DFT results

rev-vdW-DF2 predicts that a Bi-for-Sn substitution in trigonal TiSn2PtS8 (P-3m1, No. 164) (1 in every 6 substituted) has a calculated HOMO-LUMO gap of 0.000 eV.
DFT-PBEsol predicts that tetragonal NbCrPt6 (P4/mmm, No. 123) has a density of states within about 0.4 eV of the Fermi energy of 0.792 states/eV per atom, a spin polarisation in the vicinity of the Fermi level of 55.05 % and a maximum spin magnetic moment on a single atom of 3.211 Bohr magnetons.
DFT-r2SCAN gives tetragonal TiNb4 (I4/m, No. 87) a volume of 17.8 Å3/atom.
HLE16 predicts that a neutral native F interstitial in monoclinic VB2F8 (C2/m, No. 12) (33 atoms/cell) has a total spin magnetic moment of the cell of 7.999 Bohr magnetons and a maximum spin magnetic moment on a single atom of 2.876 Bohr magnetons.
MACE-MPA-0 (machine-learned potential) gives CdZn2S3 (Cmc21) a Hill-averaged shear modulus G_H of 25.95 GPa, a Hill Young's modulus E_H of 68.53 GPa, a Hill-averaged Poisson ratio of 0.320, an isotropic aggregate V_P of 4.798 km/s, a transverse elastic wave velocity in the polycrystal of 2.466 km/s and an elastic Debye temperature θ_D of 293.4 K.
DFT-HSE06 gives the (010) surface of SbGaS2Te (Cc) (13.9 Å film) an E_vac − E_VBM of 5.62 eV.
mBEEF predicts that the (110) face of tetragonal TiVC (I4_1md, No. 109) (thickness t = 6.4 Å) (remark: doubtful: it includes the strain energy of another functional's geometry) has a specific surface energy of 2.08 J m-2.
DFT-HSE06 gives the (100) face of tetragonal lanthanum vanadate (LaVO4) (P4/nbm, No. 125) (thickness t = 11.5 Å) a specific surface energy of 0.40 J m-2.
DFT-PBEsol gives Rb2TeSe2 (Cmc21) a compression modulus of 19 GPa.
DFT-r2SCAN predicts that BaIr2As2 (I4/mmm) has an E_f of -0.76 eV atom⁻¹.
SG4 gives the (111) surface of Sc6In2O (Fm-3m) (20.5 Å film) a density of states within about 0.2 eV of the Fermi energy of 1.196 states/eV per atom.
HISS gives a neutral Hf vacancy in trigonal Sc2HfN3 (P-3m1, No. 164) (24 atoms/cell) a density of states within about 0.4 eV of the Fermi energy of 0.001 states/eV per atom.
DFT-r2SCAN gives monoclinic ZrTiCoNiGe2 (Pm, No. 6) a volume of 14.6 Å3/atom.
PET-MAD-S 1.6 (machine-learned potential) gives tetragonal In4GaAs2Sb3 (I-4m2, No. 119) an E_f of -0.26 eV atom⁻¹.
DFT-r2SCAN gives the (11-20) surface of MgYNi2Si2 (P-3m1) (4.0 Å film) a specific surface energy of 1.47 J m-2.
OFR2 gives NiCuAl2 (Fm-3m) (remark: doubtful: it includes the strain energy of another functional's geometry) an E_f of -0.45 eV atom⁻¹.
DFT-r2SCAN predicts that monoclinic Ba2Cu4Zn5 (C2/m, No. 12) has a shortest interatomic distance of 2.328 Å.
DFT-PBEsol gives a Ge-for-In substitution (site 4 of 4) in trigonal ScIn4AlN6 (P3m1, No. 156) (1 in every 16 substituted) a calculated widest gap in the density of states around E_F of 0.344 eV and a calculated HOMO-LUMO gap of 0.000 eV.
DFT-PBEsol gives orthorhombic Tl2LiAgIBrCl2 (Pmm2, No. 25) an orientationally averaged effective hole mass (harmonic average) of 0.427 mₑ and a max. Γ phonon freq. (computed cell) of 261.1 1/cm.
DFT-r2SCAN predicts that monoclinic BaCuAgO2 (C2/c, No. 15) has a volumetric mass density of 6.476 g/cm³, a mean NN distance of 2.032 Å, a cell length a of 8.204 Å, a unit-cell edge length b of 8.177 Å, a c-axis lattice parameter of 6.484 Å and a β (conventional cell) of 126.5 degrees.
DFT (LDA) gives a C-for-O substitution (site 3 of 8) in triclinic silicon dioxide (SiO2) (P1, No. 1) (1 in every 32 substituted) a total spin magnetic moment of the cell of 2 Bohr magnetons and a maximum spin magnetic moment on a single atom of 0.558 Bohr magnetons.
DFT-PBEsol gives the (110) surface of Ti2NbPd (P4/mmm) (9.0 Å film) a specific surface energy of 2.18 J m-2.
AM05 predicts that the (001) face of monoclinic Co5Ni2 (C2/m, No. 12) (thickness t = 16.2 Å) has a calculated energy band gap of 0.00 eV.
BLYP predicts that a neutral interstitial N atom in trigonal Ag3In4Sn (P3m1, No. 156) (relative to the pure elements, supercell of 32 atoms) (remark: doubtful: it includes the strain energy of another functional's geometry) has an E_f of 1.73 eV.